Computed values

Formula; Space group; Theory; Result; lab value
κ-Hf9Mo4S; -; r2SCAN; "elastic constant (C11) 163 GPa; elastic constant (C12) 137 GPa; elastic constant (C13) 104 GPa; elastic constant (C33) 254 GPa; elastic constant (C44) 62.4 GPa"; -
Ba2GdGaS5; P-1; HSE06; calculated band gap 2.98 eV; -
palladium gallium antimonide (PdGaSb); F-43m; HSE06; calculated band gap with spin-orbit coupling 0.00 eV; -
Ru-Pd-Pt compound RuPd4Pt5; P4/mmm; r2SCAN; calculated band gap with spin-orbit coupling 0.00 eV; -
cesium sodium ytterbium chloride (Cs2NaYbCl6); Fm-3m; r2SCAN+rVV10; "electron density of states mass 16 m_e; effective density of conduction states at 300 K 1.6e+21 per cm³; hole mass 4.9 m_e; hole density of states mass 8.8 m_e; effective density of valence states at 300 K 6.6e+20 per cm³; distance to the next valence band of its spin 0.00 eV"; -
Ca-Ag-Zn-Al compound CaAgZn2Al2; P-3m1; r2SCAN; "quadrupole coupling size (Al) 4.53 MHz; highest NQR line (Al) 1.36 MHz"; -
barium bismuth ruthenium oxide (Ba2BiRuO6); P63/mmc; r2SCAN; "electron density of states mass 7.7 m_e; effective density of conduction states at 300 K 5.4e+20 per cm³; distance to the next conduction band of its spin 0.00 eV; hole mass 0.42 m_e; hole density of states mass 0.56 m_e; effective density of valence states at 300 K 1.1e+19 per cm³"; -
Na2NpO4; Pbam; r2SCAN; "energy above hull 0.0 meV/atom; cohesive energy 5.23 eV/atom; density 6.05 g/cm³; formation energy with spin-orbit coupling -2.712 eV/atom"; formation enthalpy -1763.8 kJ/mol (α, 298.15 K)